{"compound": "C vacancy near the SiO2-covered polar faces of 4H-SiC", "system": "5.8 Å from interface 2 toward the 4H-SiC bulk, C face (000-1) of 4H-SiC in contact with SiO2, Si-coordinated site, CN = 4", "method": "HISS", "remark": "one site in one model; shallow levels aren't counted", "stable charge state at the VBM of 4H-SiC [e]": 2, "equilibrium defect charge with EF aligned to the bottom of the conduction band of 4H-SiC [e]": -2}